{"compound": "magnesium zinc tin oxide Mg3Zn3SnO8", "space_group": "C2/m", "method": "HSE", "theoretical bandgap [eV]": 3.6}
{"compound": "Cd2K2F4BrCl", "space_group": "I4mm", "method": "r²SCAN+D4", "remark": "without LO-TO splitting", "highest Γ-point phonon frequency [1/cm]": 443}
{"compound": "Rh2CdGa3", "space_group": "Fmmm", "method": "r²SCAN", "average DOS within approximately ±0.2 eV of the Fermi level [states/eV per atom]": 0.416}
{"compound": "lutetium scandium tantalum oxide LuScTa2O8", "space_group": "C2", "method": "r²SCAN", "avg. NN distance at the Sc site (8 neighbors) [Å]": 2.259}
{"compound": "hafnium niobium nickel silicide HfNbNiSi3", "space_group": "Amm2", "method": "HSE", "E_f [eV/atom]": -0.5}
{"compound": "InSbTe3", "space_group": "P21/m", "method": "GGA-PBEsol", "lowest Γ-point phonon frequency excluding acoustic modes (imaginary reported as negative) [1/cm]": 21.82}
{"compound": "In7Sn2", "space_group": "P-31m", "method": "PET-OMat-S (machine-learned potential)", "elastic modulus C11 [GPa]": 49.07, "elastic modulus C12 [GPa]": 36.33, "elastic modulus C13 [GPa]": 27.11, "elastic modulus C33 [GPa]": 52.95, "elastic modulus C44 [GPa]": 3.52}
{"compound": "In2Ga2As3Sb", "space_group": "P3m1", "system": "-1.6% uniaxial strain along [1-100]", "method": "GGA-PBEsol", "remark": "without LO-TO splitting", "highest Γ-point phonon frequency [1/cm]": 246}